[HISS+SOC] (010)-oriented Ba2ZnAl2 surface in Immm, 10.3 Å thick (remark: doubtful: it includes the strain energy of another functional's geometry): γ_surf = 0.73 J/m²
[DFT-PBEsol] (110)-oriented Ti2V2Mn surface in I4/mmm, 8.5 Å thick: γ_surf = 2.51 J/m²
[r2SCAN+SOC] (100)-oriented TaNb8 surface in I4/mmm, 14.7 Å thick (remark: doubtful: it includes the strain energy of another functional's geometry): γ_surf = 2.43 J/m²
[DFT (LDA)] (11-20)-oriented ordered Cd0.5Hg0.5S surface in R3m, 6.2 Å thick: γ_surf = 0.56 J/m²
[DFT-r2SCAN] MnP-type PtGe in Pnma, (110) surface, 6.2 Å film: γ_surf = 1.28 J/m²
[DFT-r2SCAN] (010)-oriented ordered Hg0.6Zn0.4Se0.4Te0.6 surface in Cm, 4.3 Å thick: γ_surf = 0.16 J/m²
[DFT-r2SCAN] Ti2TaAl3 in Cmmm, (010) surface, 11.9 Å film: γ_surf = 1.72 J/m²
[MACE-MPA-0 (machine-learned potential)] (100)-oriented Mg4RhNi surface in I422, 6.2 Å thick: γ_surf = 1.24 J/m²
[DFT-PBEsol] Ir4Pt5 in I4/mmm, (100) surface, 16.5 Å film: γ_surf = 2.51 J/m²
[r2SCAN+SOC] RuRh2 in I4/mmm, (001) surface, 22.7 Å film: γ_surf = 2.52 J/m²
[HISS] La2CuSi in R3m, (11-20) surface, 6.3 Å film (remark: doubtful: it includes the strain energy of another functional's geometry): γ_surf = 0.97 J/m²
[HSE12] (110)-oriented Ti5Ru4Rh surface in P4/mmm, 4.3 Å thick (remark: doubtful: it includes the strain energy of another functional's geometry): γ_surf = 2.66 J/m²